Calculated properties

α-cristobalite SiO2(101) with 4.9 single silanols per nm², reaction O-Hf(NEt2)3* → O-Hf(NEt2)(NEtCHMe)* + HNEt2 (hydrogen transfer between ligands; following O-H* + Hf(NEt2)4 → O-Hf(NEt2)3* + HNEt2; the grafted Hf is bonded to one O and one OH of the surface), 1.63 nm² cell by transition-state theory on rev-vdW-DF2//r²SCAN+rVV10 (remark: not checked against measurements; the products lie above the transition state) => base-10 logarithm of the barrier-crossing rate constant in s⁻¹ at 100 °C -5.3, base-10 logarithm of the barrier-crossing rate constant in s⁻¹ at 200 °C -1.4, base-10 logarithm of the barrier-crossing rate constant in s⁻¹ at 300 °C 1.1, base-10 logarithm of the barrier-crossing rate constant in s⁻¹ at 400 °C 2.9
H:Si(100)-2×1 with both atoms of every dimer singly terminated, reaction Si-H* + AlMe2(OiPr) → Si-Me* + AlHMe(OiPr) (ligand's swap with surface hydrogen), lateral cell size 1.18 nm² by transition-state theory on HSE06-D3(BJ)//r²SCAN+rVV10 with a CCSD(T) cluster correction (remark: not checked against measurements) => log10(k/s⁻¹) from the adsorbed state at 100 °C -4.7, log10(k/s⁻¹) from the adsorbed state at 200 °C -1.3, log10(k/s⁻¹) from the adsorbed state at 300 °C 0.9, log10(k/s⁻¹) from the adsorbed state at 400 °C 2.4